Computed values

1. Na<sub>2</sub>LiTaSSe<sub>3</sub> (Cm, monoclinic): SG4 (remark: doubtful) directionally averaged hole effective mass (harmonic mean) 3.446 mₑ
2. Pb<sub>2</sub>AlNbO<sub>6</sub> (I4/m, tetragonal): DFT-r2SCAN (remark: doubtful) directionally averaged hole effective mass (harmonic mean) 0.454 mₑ
3. Ga<sub>5</sub>BN<sub>6</sub> (P3m1, trigonal): r²SCAN+SOC directionally averaged hole effective mass (harmonic mean) 0.521 mₑ
4. KTl2TaO4 (Cm): optB86b-vdW directionally averaged hole effective mass (harmonic mean) 1.261 mₑ
5. ScIn<sub>2</sub>N<sub>3</sub> (Imm2, orthorhombic): DFT-PBEsol directionally averaged hole effective mass (harmonic mean) 1.087 mₑ, Voigt–Reuss–Hill shear modulus 45.88 GPa, E<sub>VRH</sub> 124.0 GPa, Poisson's ratio ν<sub>H</sub> in the Hill approximation 0.352, v<sub>L</sub> (polycrystal) 5.868 km s⁻¹
6. MgY<sub>2</sub>GeO<sub>6</sub> (R-3, rhombohedral): DFT-r2SCAN (remark: doubtful) directionally averaged hole effective mass (harmonic mean) 1.157 mₑ
7. Pb<sub>2</sub>Sn<sub>4</sub>Se<sub>5</sub>Te (P3m1, trigonal): AK13 directionally averaged hole effective mass (harmonic mean) 0.125 mₑ
8. LuInTa<sub>2</sub>O<sub>8</sub> (Cm, monoclinic): SCAN+rVV10 directionally averaged hole effective mass (harmonic mean) 4.245 mₑ
9. Cd2Be3S2Te3 (R3m): HLE17 directionally averaged hole effective mass (harmonic mean) 0.477 mₑ
10. Ga<sub>5</sub>AlAs<sub>2</sub>Sb<sub>4</sub> (P3m1, trigonal): DFT-HSE06 (remark: doubtful: the gap is so narrow that the bands may be inverted) directionally averaged hole effective mass (harmonic mean) 0.089 mₑ
11. CsNa2BN2 (I4/mmm): rev-vdW-DF2 directionally averaged hole effective mass (harmonic mean) 2.779 mₑ, Voigt–Reuss–Hill shear modulus 22.22 GPa, E<sub>VRH</sub> 56.95 GPa, single-crystal elastic constant C11 73.87 GPa, single-crystal elastic constant C12 31.23 GPa
12. Mg<sub>2</sub>Zn<sub>2</sub>STe<sub>3</sub> (Pmm2, orthorhombic): SCAN directionally averaged hole effective mass (harmonic mean) 0.495 mₑ
13. HfZrTaNb<sub>5</sub>S<sub>12</sub> (P1, triclinic): TM (remark: doubtful) directionally averaged hole effective mass (harmonic mean) 3.696 mₑ
14. As<sub>3</sub>PTe<sub>6</sub> (Cm, monoclinic): HSE06+D3(BJ) directionally averaged hole effective mass (harmonic mean) 0.132 mₑ, energy of mixing ΔE<sub>mix</sub> (reference states: As<sub>2</sub>Te<sub>3</sub> and P<sub>2</sub>Te<sub>3</sub>, both in space group C2/m) 6.014 meV atom⁻¹
15. K2RbSc3S6 (Cm): DFT-PBEsol (remark: doubtful) directionally averaged hole effective mass (harmonic mean) 0.565 mₑ
16. Ra3SrTe4 (Cmmm): TASK directionally averaged hole effective mass (harmonic mean) 0.516 mₑ
17. CsTaO3 (Cmmm): DFT-PBEsol directionally averaged hole effective mass (harmonic mean) 2.071 mₑ, Voigt–Reuss–Hill shear modulus 64.40 GPa, E<sub>VRH</sub> 168.1 GPa, Poisson's ratio ν<sub>H</sub> in the Hill approximation 0.305, v<sub>L</sub> (polycrystal) 5.279 km s⁻¹
18. dipotassium tellurate (K<sub>2</sub>TeO<sub>4</sub>) (I4/mmm, tetragonal): mBEEF directionally averaged hole effective mass (harmonic mean) 2.388 mₑ
19. Bi<sub>2</sub>As<sub>3</sub>P<sub>3</sub>S<sub>12</sub> (Pm, monoclinic): DFT (LDA) directionally averaged hole effective mass (harmonic mean) 1.318 mₑ
20. BaSrS<sub>2</sub>O<sub>8</sub> (P-3m1, trigonal): r²SCAN+D3(BJ)-ATM (remark: doubtful) directionally averaged hole effective mass (harmonic mean) 2.799 mₑ
21. CdZn<sub>4</sub>SeTe<sub>4</sub> (R3m, rhombohedral): DFT-PBEsol directionally averaged hole effective mass (harmonic mean) 0.192 mₑ, Voigt–Reuss–Hill shear modulus 21.54 GPa, E<sub>VRH</sub> 56.44 GPa, single-crystal elastic constant C11 81.39 GPa, single-crystal elastic constant C12 33.67 GPa
22. AlNbO4 (Cmmm): DFT-r2SCAN directionally averaged hole effective mass (harmonic mean) 1.645 mₑ
23. aluminum orthovanadate (AlVO<sub>4</sub>) (P2/c, monoclinic): HLE17 (remark: doubtful) directionally averaged hole effective mass (harmonic mean) 1.227 mₑ
24. Ba<sub>2</sub>CaPbSe<sub>4</sub> (P2/m, monoclinic): optPBE-vdW (remark: doubtful) directionally averaged hole effective mass (harmonic mean) 0.627 mₑ